{"formula": "gas-phase ion-pair formation e⁻ + SiCl3(OMe) → SiCl3⁻ + OCH3⁺ (rearranged) + e⁻", "xc": "B2GP-PLYP-D3(BJ)//ωB97X-D3(BJ)", "remark": "not checked against measurements", "thermochemical threshold Eth(0 K) [eV]": 9.34}
{"formula": "otherwise clean GaN(10-10)", "case": "reaction CH3* + H* → CH4(g) (recombinative desorption) at two bonded surface atoms (Sc-CH3 and N-H), 1.32 nm² cell", "xc": "r²SCAN+rVV10", "d(C–H) at the TS (bond formed) [Å]": 1.46, "TS bond length of the Sc–C bond that is cleaved [Å]": 2.34, "TS bond length of the N–H bond that is cleaved [Å]": 1.34, "minimum possible magnitude of the imaginary frequency at the saddle point [cm^-1]": 1388}
{"formula": "SiCl4 adsorbed on bare MgO(100)", "case": "coverage 0.71 per nm², intact", "xc": "RPA@PBEsol//r²SCAN+rVV10", "remark": "not checked against measurements; a bond of the surface opens", "energy of adsorption, negative when adsorption is favorable [eV]": -1.16}
{"formula": "gas-phase dissociative electron attachment e⁻ + TiCl4(SMe2) → TiCl3(SMe2) + Cl⁻", "xc": "ωB97M-V//ωB97X-D3(BJ)", "remark": "not checked against measurements", "thermochemical threshold Eth(0 K) [eV]": -0.58}
{"formula": "α-quartz SiO2", "sg": "P3221", "case": "interstitial Ir, net spin 2 μB at charge +1 and 1 μB at charge 0, in a metastable form at charge +1", "xc": "DD-r²SCAN", "ΔQ (+1/0) [amu^½ Å]": 9.09, "maximum ionic displacement between the +1 and 0 charge states [Å]": 0.52}
{"formula": "CH₃CHCH* → CH₃CCH* + H* on the Mo/Si-terminated (110) surface of tetragonal MoSi₂", "xc": "harmonic transition-state theory on r²SCAN+rVV10//rev-vdW-DF2", "remark": "the same calculation in rev-vdW-DF2 missed its lab check on barriers", "log10(kf/s⁻¹) at 200 °C": 11.6, "log10(kf/s⁻¹) at 300 °C": 11.8, "log10(kf/s⁻¹) at 400 °C": 11.9, "log₁₀(k_−1/s⁻¹), reverse step, per site with θ = 1 for each reacting adsorbate, T = 300 °C": 6.5}
{"formula": "rhombohedral antimony(III) telluride", "case": "Mg interstitial (Mgᵢ)", "xc": "HSE06 hybrid DFT", "closest magnesium–tellurium distance, charge state +2 [Å]": 2.92}
{"formula": "diamond cubic Si", "sg": "Fd-3m", "case": "interstitial C next to interstitial H, charge 0, spin 1/2, about C1 symmetry, nucleus: Si with 4 Si at 2.37 to 2.44 Å, 3.34 Å from the atom with the most spin", "xc": "HSE06 hybrid DFT", "remark": "the isotropic part lacks core polarization", "weakest principal silicon-29 hyperfine coupling [MHz]": -56.3, "intermediate-magnitude principal value of the ²⁹Si hyperfine tensor [MHz]": -62.7, "largest-magnitude principal value of the ²⁹Si hyperfine tensor [MHz]": -65.8}
{"formula": "Ge (germanium)", "sg": "Fd3̄m, cubic", "case": "As substituting for Ge at the 30° Shockley partial, Burgers vector 1/6⟨112⟩, line along ⟨110⟩, glide plane (111), core structure: glide set, with its core atoms paired along the line, one defect per 16.1 Å of line", "xc": "dielectric-dependent r²SCAN hybrid on r²SCAN geometries", "remark": "the same calculation in r2SCAN missed its lab check in Si; an electronic state is unsure", "Eb to the dislocation (q = +1, Eb > 0 attractive) [eV]": 0.17}
{"formula": "La3Pd5Si", "sg": "Imma", "case": "r2SCAN structure, axes a < c < b", "xc": "LAK", "Sharvin conductance per unit area through the (001) plane [×10¹⁵ S/m²]": 0.205, "Sharvin conductance per unit area through the (100) plane [×10¹⁵ S/m²]": 0.262, "Sharvin conductance per unit area through the (010) plane [×10¹⁵ S/m²]": 0.221, "Sharvin conductance per unit area through the (110) plane [×10¹⁵ S/m²]": 0.255, "Sharvin conductance per unit area through the (101) plane [×10¹⁵ S/m²]": 0.240, "Sharvin conductance per unit area through the (011) plane [×10¹⁵ S/m²]": 0.215}
{"formula": "zincblende gallium arsenide", "sg": "F4̄3m, cubic", "case": "La on the Ga site (La_Ga), charge state 0, optimized geometry with off-center La, 1E20 defects/cc", "xc": "PBEsol (partly with r²SCAN force constants) + T-matrix and Boltzmann transport", "remark": "the same calculation in r2SCAN missed its lab check; from a small supercell, whose images affect the defect strongly", "mean phonon-defect scattering rate τ⁻¹ at a frequency of 0.5 THz [ns⁻¹]": 0.20, "mean phonon-defect scattering rate τ⁻¹ at a frequency of 1 THz [ns⁻¹]": 6.5, "mean phonon-defect scattering rate τ⁻¹ at a frequency of 1.5 THz [ns⁻¹]": 140, "mean phonon-defect scattering rate τ⁻¹ at a frequency of 2 THz [ns⁻¹]": 88, "mean phonon-defect scattering rate τ⁻¹ at a frequency of 3 THz [ns⁻¹]": 72, "mean phonon-defect scattering rate τ⁻¹ at a frequency of 4 THz [ns⁻¹]": 81}
{"formula": "amorphous oxide with a metal composition of In:Ga:Zn = 10:1:1", "case": "O atom (bonded to 4 In; 3.48 Å from the defect) at an O vacancy (charge 0; the missing O was bonded to 3 In; nearest metals In at 1.8 Å, In at 2.3 Å, In at 2.3 Å, In at 3.1 Å and In at 3.6 Å)", "xc": "LAK on r²SCAN geometries", "remark": "such values missed their lab check; a learned potential made the glass; it may ionize in a larger cell", "¹⁷O quadrupole coupling C_Q (eQV_zz/h) [MHz]": 1.71}
{"formula": "reaction Mo(Cp)* + H* → Mo* + CpH* on Si-terminated Mo3Si(110)", "xc": "optB88-vdW//rev-vdW-DF2", "remark": "the same calculation in rev-vdW-DF2 missed its lab check; a lower minimum lies just before the saddle; only an estimate, as no saddle converged", "activation energy Ea (reference: reactants adsorbed separately) [eV]": 2.65}
{"formula": "HfSi", "sg": "Pnma", "case": "Hf vacancy", "xc": "RPBE", "remark": "the same calculation in r2SCAN missed its lab check on diffusion in compounds; a lower path may exist", "migration barrier along the a axis [eV]": 3.79, "diffusion activation energy Q along the a axis, defect formation plus migration, stoichiometric composition at 300 °C [eV]": 5.79, "Em along c [eV]": 3.79, "Q∥c (formation plus migration), stoichiometric crystal at 300 °C [eV]": 5.79}
{"formula": "clean W(110) surface", "case": "C atom (in C2H5O; bonded to 3 H and C) of reacted Si(OEt)4 (split into C6H15O3Si (on W) and C2H5O (on W)), θ = 0.88 nm⁻²", "xc": "r²SCAN ΔSCF on r²SCAN+rVV10 geometries", "remark": "its lab check passed, but had no case like this; other products may be lower", "binding energy Eb of the carbon 1s level with respect to the Fermi energy after calibration to one experimental line [eV]": 284.95}
{"formula": "(103)[010] symmetric tilt grain boundary in θ-CuAl2", "xc": "r2SCAN meta-GGA", "remark": "not checked against measurements; may include another fault beside the boundary", "GBE [J/m2]": 0.413, "area-normalized excess volume [Å]": -0.02}
{"formula": "gaseous RuFCl3", "case": "name: trichlorofluororuthenium", "xc": "r²SCAN-D4//ωB97X-D3(BJ)", "remark": "a ground state's spin is unsure", "ΔE_elec(triplet − singlet) [eV]": 0.04, "electronic energy of the S = 2 state with respect to the S = 0 state [eV]": -0.18}
{"formula": "InGaZnO₄ (IGZO)", "sg": "P2/m, monoclinic", "case": "N on the O site (N_O), cation-ordered structure, O site coordinated by 2 Ga + 2 Zn, average distance 1.99 Å, total magnetic moment 2 μB for q = +1 and 1 μB for q = 0, metastable configuration for q = 0", "xc": "DD-r²SCAN + one-dimensional multiphonon theory with HSE06 coupling", "remark": "one charge is never the lowest (negative U); such values missed their lab check badly, and real capture can be far faster", "direct NMP hole capture cross section, 300 K, charge state 0 [cm²]": 3e-16}
{"formula": "NO⁻ formation from gaseous Co(CO)(NO)(PH₃) by electron-induced ion-pair dissociation, leaving Co(CO)(PH₃)⁺", "xc": "CCSD(T)//ωB97X-D3(BJ)", "remark": "not checked against measurements; some of this molecule's thresholds have a large triples correction", "thermochemical threshold Eth(0 K) [eV]": 8.23}
{"formula": "P21/c-phase ZrO₂ doped with tin (6.25% of cations) and containing uncompensated oxygen vacancies (3.12% of oxygen sites)", "case": "fully relaxed, single Zr₃₀Sn₂O₆₂ SQS", "xc": "r²SCAN+rVV10", "remark": "not checked against measurements", "shortest pseudocubic lattice parameter [Å]": 5.093, "median of the three pseudocubic lattice parameters [Å]": 5.243, "largest pseudocubic lattice parameter [Å]": 5.281}
{"formula": "nitrogen vacancy near the Si₂N₂O/Si(001) interface", "case": "at a depth of 2.6 Å in amorphous Si₂N₂O from interface 2, 3-fold coordinated by Si", "xc": "HSE06 hybrid DFT", "remark": "one site in one model; the defect moves or rebonds away from this site", "total spin magnetisation in charge state +1 [μB]": 0.00, "d_min(Si–Si) across the vacancy, q = +1 [Å]": 3.14}
{"formula": "aqueous cleavage of the Hf-O bond of Hf(OH)3-OTi(OH)3 (a cluster model of doped or mixed HfO2) by OH⁻", "case": "3 more waters included explicitly, 1 mol dm⁻³ etchant, proceeds by hydrolysis", "xc": "ωB97M-V/C-PCM//B3LYP-D4", "remark": "this method missed its lab check; the metal has fewer neighbors than in many solids, so may react far more easily than its film; the metal may hold too few waters; ωB97M-V's barriers on metals are below measured ones; forms with a further bridge, which can be much lower, were left out", "largest free energy barrier at 25 °C measured from the reactants or any preceding minimum [kJ/mol]": 84.1, "log10 of the per-bond transition state theory rate in s⁻¹ at 25 °C in 1 M etchant": -1.9}
{"formula": "amorphous Ta₂O₅ with 4.7 OH/nm²", "case": "reaction [C2H3O2]* + MoO2Cl2 → Cl* + [C2H3O2]MoO2Cl* at a full inhibitor layer of acetic acid (bound by AcOH + OH* → C2H3O2* + H2O; 3.9 per nm²), 1.27 nm² periodic slab, gas held at 10 Pa", "xc": "transition-state theory on rev-vdW-DF2//r²SCAN+rVV10", "remark": "not checked against measurements; a lower path may exist; from a constrained structure, not a true saddle; in the adsorbed product the ligand only bridges to the surface; one patch of a glass that a learned potential made; the product can fall back, so it assumes a further step that takes 1 s; the reference layer relaxed to a lower form; the slab has a lower form; the top may be a constrained point on the way into the layer; with estimated vibrations", "log₁₀ of the net reaction rate per surface site (s⁻¹) at 250 °C, side reactions ignored": -10.0, "log₁₀ of the net reaction rate per surface site (s⁻¹) at 400 °C, side reactions ignored": -11.1, "log₁₀ of the net reaction rate per surface site (s⁻¹) at 550 °C, side reactions ignored": -11.8}
{"formula": "the gas-phase dissociative electron attachment e⁻ + CHClBr → CHCl + Br⁻", "xc": "B2GP-PLYP-D3(BJ)//ωB97X-D3(BJ)", "remark": "not checked against measurements; a ground state's spin is unsure", "thermochemical threshold Eth(0 K) [eV]": -0.23}